Calculations on an O atom (in C6H15O3Ti; bonded to H and Ti, and to Hf of the surface) of the adsorbed product of the step O-Ti(OiPr)3* + H2O → O-Ti(OH)(OiPr)2* + iPrOH (earlier: Ti(OiPr)4 binds at O-H and loses OiPr as iPrOH) on hydroxylated (-111) surface of monoclinic HfO2 with 2.3 terminal and 2.3 bridging OH groups per nm² (areal coverage of 0.76 per square nanometer) with r2SCAN ΔSCF on r2SCAN+rVV10 geometries (remark: its lab check passed, but had no case like this; the product may have lower forms) yield an O 1s binding energy (referenced to the vacuum level of the adsorbate-free surface, calibrated to one measured line) of 537.23 eV, a ΔBE(O 1s) vs. the substrate peak of 2.03 eV, an initial-state component of the O 1s binding energy shift with respect to the substrate line of 0.98 eV and a final-state (screening) contribution to the O 1s binding energy shift from the substrate line of 1.05 eV.